ordered Ba0.5Sr0.5LaI5 (C2)
functional: r²SCAN
formation enthalpy: -1.99 eV per atom

Pt2IrAg (Pmmm)
functional: r²SCAN
formation enthalpy: 0.14 eV per atom

LiTiRhGe (F-43m)
functional: PBEsol
formation enthalpy: -0.76 eV per atom

V2CN (P-6m2)
functional: optB88-vdW
formation enthalpy: -0.89 eV per atom

SnGeSiO6 (P312)
functional: N12
remark: doubtful: it includes the strain energy of another functional's geometry
formation enthalpy: -2.05 eV per atom

AuAgBr6 (P312)
functional: PBEsol
formation enthalpy: -0.21 eV per atom

Ba2CoO3 (Immm)
functional: LDA
remark: doubtful: it includes the strain energy of another functional's geometry
formation enthalpy: -2.35 eV per atom

Li2BeGeSe4 (I-4)
functional: r2SCAN+D3(BJ)
remark: doubtful: it includes the strain energy of another functional's geometry
formation enthalpy: -0.93 eV per atom

Cd4SSe3 (Cm)
functional: LDA
remark: doubtful: it includes the strain energy of another functional's geometry
formation enthalpy: -0.55 eV per atom

ordered Cd0.6Hg0.4Se0.2Te0.8 (R3m)
functional: r2SCAN+SOC
remark: doubtful: it includes the strain energy of another functional's geometry
formation enthalpy: -0.45 eV per atom

Mg3Hg3Se2S4 (Cm)
functional: r²SCAN
formation enthalpy: -0.89 eV per atom

In2SbPS6 (Pmn21)
functional: PBEsol+D3
remark: doubtful: it includes the strain energy of another functional's geometry
formation enthalpy: -0.51 eV per atom